Computed values

| Compound | Case | Theory | Remark | Result |
|---|---|---|---|---|
| oxidation of the Ge–H bond in the Ge cluster model GeH(GeH₃)F-H by H₂O₂ in aqueous solution | 3 extra explicit H2O, [etchant] = 1 M, multistep oxidation pathway | ωB97M-V/C-PCM//B3LYP-D4 | this method missed its lab check; probably too high, as this functional overestimates saddles with a long O-O bond | TS2 free energy at 25 °C referenced to infinitely separated reactants (H-O bond making, Ge-H and O-O bond breaking) 153.7 kJ/mol |
| cleavage of the Si–O bond in the borosilicate glass model cluster Si(OH)₃-OB(OH)₂ by aqueous HF | 3 extra explicit H2O, [etchant] = 1 M, associative pathway | PBE0-D3(BJ)/SMD//B3LYP-D4 | this method missed its lab check; in ωB97M-V/SMD it lies below a neighboring minimum, so is no barrier from that side | Gibbs free energy change from the isolated reactants to the second transition state (hydrogen transfer) at 25 °C 28.8 kJ/mol; ΔG(separated reactants → Si-O cleavage TS3) at 25 °C 34.3 kJ/mol |
| Si-N bond breaking by H2O (aqueous, Si3N4 cluster model Si(NH₂)₂F-NHSiH₃) | neat H₂O, associative path, 4 added explicit H₂O | ωB97M-V/SMD//B3LYP-D4 | this method missed its lab check; in ωB97M-V/SMD it lies below a neighboring minimum, so is no barrier from that side | Gibbs free energy change from the isolated reactants to the second transition state (hydrogen transfer) at 25 °C 56.3 kJ/mol; free energy of the third transition state (2 hydrogen transfers) relative to the isolated reactants at 25 °C 53.2 kJ/mol; Gibbs energy of the hydrogen-transfer transition state TS5 referenced to infinitely separated reactants at 25 °C 24.6 kJ/mol |
| aqueous oxidation of the Si-C bond of Si(OH)3-CH3 (a cluster model of a low-k organosilicate) by peracetic acid | 3 extra explicit H2O, [etchant] = 1 M, multistep oxidation pathway | ωB97M-V/SMD//B3LYP-D4 | this method missed its lab check; probably too high, as this functional overestimates saddles with a long O-O bond | Gibbs energy of the second transition state relative to the separated reactants (C-O forms, Si-C breaks, O-O breaks and H transfer, 25 °C) 160.8 kJ/mol |